Calculations on ordered Mg0.5Zn0.5Se [R3m] (-1.2% biaxial strain in the (0001) plane) with PBEsol on HSE06 bands+SOC yield an electron mobility at 300 K (mean over directions) of 495.8 cm²/(V s), an electron mobility at 300 K (in the strained plane, on average) of 510.7 cm²/(V s), an electron mobility at 300 K (normal to the strained plane) of 465.9 cm²/(V s), a hole mobility at 300 K (mean over directions) of 48.15 cm²/(V s), a hole mobility at 300 K (in the strained plane, on average) of 64.25 cm²/(V s) and a hole mobility at 300 K (normal to the strained plane) of 15.95 cm²/(V s).
With DFT (PBEsol), we obtain for CdHgZn3Te5 [R3m] an elastic constant C13 of 29.15 GPa, an elastic constant C33 of 85.91 GPa, an elastic constant C44 of 16.22 GPa, a Poisson's ratio (Hill average) of 0.320, a longitudinal speed of sound in a polycrystal of 3.359 km/s and a transverse speed of sound in a polycrystal of 1.729 km/s.
Calculations on Rb2LiOCl [P4/mmm] with DFT-LDA yield a mean electron mass of 0.39 m_e.
With MACE-MPA-0 (machine-learned potential), we obtain for MnAu2 [Immm] an energy of formation of -0.14 eV/atom.
Calculations on Lu2NbPO8 [P-42m] with DFT (PBEsol) yield an energy of formation of -3.04 eV/atom.
With rSCAN, we obtain for SrAu4In [F-43m] a density of states within about 0.2 eV of the Fermi level of 0.547 states/eV per atom.
Calculations on MgZn3Zr4Bi4 [I4mm] with HSE06 hybrid DFT yield an energy of formation of -0.38 eV/atom.
Calculations on HfSc3Ta4Ga4 [I4mm] with SevenNet-0 (machine-learned potential) yield a lowest optical phonon at the zone centre (negative if imaginary) of 28.75 cm⁻¹.
Calculations on Ag8SF6 [R-3] (+1.5% biaxial strain in the (10-10) plane) with r2SCANh+SOC yield a computed smallest direct gap of 1.113 eV, an energy relative to the unstrained cell of 0.718 meV/atom and a mean in-plane stress, positive in tension of 0.460 GPa.
Calculations on ordered ZnS0.75Te0.25 [I-42m] with r2SCAN+D4 yield a static permittivity of 9.2.
Calculations on sphalerite (zinc(II) sulfide) (-1% biaxial strain in the (111) plane) with TASK yield a computed band gap of 3.89 eV. In experiments on unstrained ZnS (β, F-43m), the band gap is 3.54 eV (300 K).
With HSE06 hybrid DFT, we obtain for Y2TeSeF2 [C2/m] a computed smallest direct gap of 1.692 eV.
With HSE06 hybrid DFT, we obtain for MgZrIrRh [F-43m] (remark: without LO-TO splitting) a top optical phonon of 306 cm-1.
Calculations on Cs2Ni3Se4 [Fmmm] with r2SCAN meta-GGA yield a computed smallest direct gap of 1.048 eV.
Calculations on TiMoGe2Si2 [C2] with HSEsol yield a computed band gap of 0.00 eV.
Calculations on Ti2PdAl3 [R-3m] with WC yield a density of states within about 0.2 eV of the Fermi level of 0.868 states/eV per atom, a spin polarisation near the Fermi level of -7.55 % and a largest spin moment on one atom of 0.467 μB.